- amorphous-phase InGaZnO4, In atom (bonded to 6 O; 3.51 Å from the defect) at an O vacancy (charge +2; the missing O was bonded to 2 Ga and 1 Zn; nearest metals Ga at 2.3 Å, Zn at 2.6 Å, Ga at 3.0 Å, Ga at 3.4 Å and Zn at 3.4 Å): HSE06 on r2SCAN geometries (remark: such values missed their lab check, which had only other elements; a learned potential made the glass) quadrupole coupling C_Q of ¹¹⁵In 198 MHz
- amorphous In-Ga-Zn-O (In:Ga:Zn = 1:1:2), In atom (bonded to 5 O; 3.32 Å from the defect) at an O vacancy (charge +2; the missing O was bonded to 1 In and 3 Zn; nearest metals Zn at 2.0 Å, Zn at 2.0 Å, Zn at 2.3 Å, In at 2.4 Å and In at 3.3 Å): HSE06 on r2SCAN geometries (remark: such values missed their lab check, which had only other elements; a learned potential made the glass; includes a lasting rearrangement of the glass; the sign means little, as η is near 1) quadrupole coupling C_Q of ¹¹⁵In -199 MHz